compound & space group & case & functional & remark & result & measured \\
\hline
Sr2NbSbO6 & R3 & - & r2SCAN & - & formation energy -2.69 eV/atom & - \\
O$_{2}$Te & Fdd2, #43 & - & r2SCAN & - & calculated band gap 3.56 eV & O2Te (amorphous): optical gap 3.37 eV \\
monoclinic LiYO2 & P21/c & - & the Bethe-Salpeter equation (on r²SCAN's bands, from G0W0's gap) & - & calculated photon energy of the first bright exciton (counted from G0W0's gap) 6.14 eV & - \\
HgPb$_{3}$Pt$_{2}$ & P$\bar{6}$m2, #187 & - & PBE & - & density 12.83 g/cm³; energy above competing phases 37 meV/atom; cohesive energy 3.48 eV/atom; states at Fermi level 0.54 per eV per atom & - \\
MgS$_{4}$Ta$_{2}$ & Imm2, #44 & - & r2SCAN & - & density 6.66 g/cm³; cohesive energy 5.54 eV/atom & - \\
ordered GaI$_{0.5}$Cl$_{3.5}$ & C2, #5 & - & rev-vdW-DF2 & - & density 2.83 g/cm³; energy above competing phases 26 meV/atom & - \\
CaCu4P2 & R-3m & compare: structure & RPBE against the same structure & - & energy in RPBE above the lower structure in its try's report 37 meV per atom & - \\
HfMoTc2 & Fm-3m & - & PBEsol & - & formation energy -0.27 eV/atom & - \\
Al$_{2}$LiPt & Fm$\bar{3}$m, #225 & - & r2SCAN & - & phonon-limited resistivity at 300 K along the best direction in r2SCAN 6.30 μΩ cm; ratio of the highest to the lowest resistivity by direction in r2SCAN 1; phonon-limited resistivity at 77 K by Ziman's formula in r2SCAN 0.78 μΩ cm; rise of the phonon-limited resistivity with temperature at 300 K in r2SCAN 0.398 % per K; Drude lifetime of the electrons at 300 K in r2SCAN 15.2 fs; plasma energy in r2SCAN 7.15 eV & - \\
SbSe$_{2}$Tl & C2/c, #15 & - & HSE06 & - & calculated least direct gap 1.52 eV & SbSe2Tl (monoclinic, P21): band gap 0.82 eV (single crystal) \\
Ga$_{2}$SSe$_{2}$ & Imm2, #44 & - & r²SCAN+rVV10 with independent particles and r²SCAN+rVV10's gap, where absorption reaches 1 per μm & by direct transitions alone, 0.40 eV above the indirect gap & photon energy at which absorption reaches 1 per μm 2.21 eV & - \\
O$_{6}$Pb$_{3}$U & Pnma, #62 & - & r2SCAN & without LO-TO splitting & highest zone-center phonon frequency 728 cm-1 & - \\